{"formula": "SiC", "sg": "P6_3mc", "case": "4H, under hydrostatic tensile stress", "xc": "r2SCAN", "length of the most stretched Si–C bond at 10% mean linear strain [angstrom]": 2.093, "length of the most stretched Si–C bond at 12% mean linear strain [angstrom]": 2.136, "length of the most stretched Si–C bond at 14% mean linear strain [angstrom]": 2.181, "length of the most stretched Si–C bond at 16% mean linear strain [angstrom]": 2.237, "length of the most stretched Si–C bond at 18% mean linear strain [angstrom]": 2.285}